Computed values

rSCAN run on Bi2 S3 [R3̄c], +0.8% axial strain in the [0001] direction finished: energy relative to the unstrained cell = 0.152 meV/atom, uniaxial stress, positive in tension = 0.238 GPa
r2SCAN+D4 run on γ-InSe, -2% biaxial strain parallel to (0001) finished: energy relative to the unstrained cell = 6.752 meV/atom, mean in-plane stress, positive in tension = -1.824 GPa
LDA run on Ge2 O7 Y2 [C2/m], +1% biaxial strain parallel to (001) finished: energy relative to the unstrained cell = 1.554 meV/atom, mean in-plane stress, positive in tension = 1.856 GPa
r2SCAN+D3(BJ)-ATM run on wurtzite CdS, -1% axial strain in the [0001] direction finished: energy relative to the unstrained cell = 0.487 meV/atom, uniaxial stress, positive in tension = -0.613 GPa
r2SCAN+D3(BJ) run on Bi4 Ca1 O8 Sr1 [Cm], +1.2% biaxial strain parallel to (100) finished: energy relative to the unstrained cell = 1.473 meV/atom, mean in-plane stress, positive in tension = 1.116 GPa
rVV10 run on Se5 Te3 W4 [P3m1], under uniaxial strain of +3% in the [11̄00] direction, other dimensions fixed finished: energy relative to the unstrained cell = 9.433 meV/atom, uniaxial stress, positive in tension = 4.190 GPa
Tersoff (force field) run on Ge1 Si1 [P4₃22], +1.2% axial strain in the [001] direction finished: energy relative to the unstrained cell = 1.022 meV/atom, uniaxial stress, positive in tension = 1.290 GPa
LDA run on Cd2 Pb2 S3 Te1 [Pm], under uniaxial strain of +4.5% in the [010] direction, other dimensions fixed finished: energy relative to the unstrained cell = 10.00 meV/atom, uniaxial stress, positive in tension = 2.469 GPa